First-principles data

Cs2TaOBr4Cl in I4mm
functional: r²SCAN
volume: 33.9 Å³ per atom

CdMg3Se4 in Pmm2
functional: HSE06
computed smallest direct gap: 2.918 eV

AuIr2Ti in P4/mmm
functional: WC
volume: 14.9 Å³ per atom

PbSn3Rh2 in Fmm2
functional: HSE06
computed band gap: 0.00 eV

In5As4Sb in Imm2
functional: r2SCAN+D3(BJ)
computed band gap: 0.00 eV

cubic BN, +2% uniaxial strain parallel to [001]
functional: HSE06+BSE
refractive index at 589 nm with excitons: 2.245
observed: unstrained BN (zincblende, F-43m): refractive index = 2.117 (visible range)

MgHfCu4 in F-43m
functional: PBEsol
formation energy: -0.15 eV per atom

hexagonal TiZnO3
functional: r2SCAN+D3(BJ)-ATM
remark: without LO-TO splitting
highest zone-center phonon: 709 cm⁻¹